{"formula": "BeHgGeSe4", "sg": "I-4", "case": "In substituting for Ge (In_Ge), 1/5 substitution", "xc": "r²SCAN", "lattice constant a [Å]": 5.725, "c [Å]": 10.51, "mean distance between the dopant and its 4 nearest neighbours [Å]": 2.585, "volume change per atom [%]": 1.312}
{"formula": "Sc6Ir5Pt", "sg": "Cmmm", "xc": "r²SCAN", "density of states N(E) averaged over approximately E_F ± 0.4 eV [states/eV per atom]": 0.330}
{"formula": "Ni3AuC", "sg": "Pm-3m", "case": "Cu substituting for Au, 1 in 8", "xc": "PBEsol", "lattice constant a [Å]": 3.777, "mean distance between the dopant and its 12 nearest neighbours [Å]": 2.567, "volume change per atom [%]": -0.950}
{"formula": "barium metatantalate", "sg": "P-31m", "case": "Ru substituting for Ta (Ru_Ta), 16.7% Ru doping", "xc": "vdW-DF2", "calculated highest occupied to lowest unoccupied eigenvalue gap [eV]": 1.031}
{"formula": "germanium disulphide", "sg": "Fdd2", "case": "vanadium substituting for Ge (site 1 of 2), 1/12 substitution", "xc": "HSE06", "substitution energy E_sub [eV]": -1.21}
{"formula": "W2Rh9Zn", "sg": "P4/mmm", "case": "Co substituting for Rh (Co_Rh) (site 4 of 4), 11.1% Co doping", "xc": "r²SCAN", "lattice constant a [Å]": 3.801, "c [Å]": 11.37, "mean distance between the dopant and its 12 nearest neighbours [Å]": 2.655, "volume change per atom [%]": -2.042}
{"formula": "Ti3Au4", "sg": "I4/mmm", "case": "(100) surface, 5.0 Å film", "xc": "PET-OMat-S (machine-learned potential)", "surface energy [J m-2]": 1.70}
{"formula": "VZnHgGa", "sg": "Pmmm", "xc": "HSE06", "aggregate shear-wave velocity V_S [km/s]": 2.362, "elastic-constant Debye temperature T_D [K]": 313.4}